Rb₃KSe₂ (rubidium potassium selenide) [P4̄m2] | LDA | directionally averaged hole effective mass (harmonic mean) 2.084 m_e
RbNaBr₂ (rubidium sodium bromide) [P4/nmm] | PBEsol | directionally averaged hole effective mass (harmonic mean) 1.197 m_e | frequency of the highest optical mode at Γ in the computed cell 205.8 cm^-1
KRbLiVTe₄ [I4̄] | SCAN+rVV10 | directionally averaged hole effective mass (harmonic mean) 1.150 m_e
NaZnAsO₄ [I4̄] | mBJ (remark: doubtful) | directionally averaged hole effective mass (harmonic mean) 4.325 m_e
Ag₄TiTe₄ (silver titanium telluride) [I4̄2m] | PBEsol | directionally averaged hole effective mass (harmonic mean) 0.704 m_e | shear modulus (VRH average) 15.18 GPa | aggregate Young's modulus Y (VRH) 41.22 GPa | elastic tensor component C11 64.38 GPa | elastic tensor component C12 37.84 GPa
C5As4 [R3c] | PBEsol+D3(BJ) | directionally averaged hole effective mass (harmonic mean) 1.063 m_e
SrLaAsS [R3m] | PBEsol | directionally averaged hole effective mass (harmonic mean) 0.528 m_e | shear modulus (VRH average) 36.03 GPa | aggregate Young's modulus Y (VRH) 89.55 GPa | elastic tensor component C11 107.3 GPa | elastic tensor component C12 32.14 GPa
NaBrF₄ [I4̄] | LDA (remark: doubtful) | directionally averaged hole effective mass (harmonic mean) 5.806 m_e
GaAl₄As₅ (gallium aluminum arsenide) [I4̄m2] | TPSS | directionally averaged hole effective mass (harmonic mean) 0.228 m_e
Li-Y-Pt-Sn compound LiYPtSn [F4̄3m] | AM05 | directionally averaged hole effective mass (harmonic mean) 0.266 m_e
BiSbAlS₄Cl [Cm] | LDA (remark: doubtful) | directionally averaged hole effective mass (harmonic mean) 0.734 m_e
CsRb₃Pt₂H₄ (cesium rubidium platinum hydride) [Amm2] | PBEsol | directionally averaged hole effective mass (harmonic mean) 0.781 m_e | shear modulus (VRH average) 7.85 GPa | aggregate Young's modulus Y (VRH) 20.37 GPa | frequency of the highest optical mode at Γ in the computed cell 1982 cm^-1 | νH 0.298 | longitudinal wave speed cL in a polycrystal 2.202 km/s
Mg₅S₃Se₂ [I4̄m2] | rMS-RPBEl (remark: doubtful) | directionally averaged hole effective mass (harmonic mean) 1.243 m_e
Li₂MgCdN₂ (lithium magnesium cadmium nitride) [R3m] | optB88-vdW | directionally averaged hole effective mass (harmonic mean) 0.311 m_e
CuZnHgBS4 [I-4] | r2SCAN | directionally averaged hole effective mass (harmonic mean) 0.741 m_e | frequency of the highest optical mode at Γ in the computed cell 627.2 cm^-1
SrAl₂Se₄ (strontium aluminum selenide) [I422] | TASK (remark: doubtful) | directionally averaged hole effective mass (harmonic mean) 1.302 m_e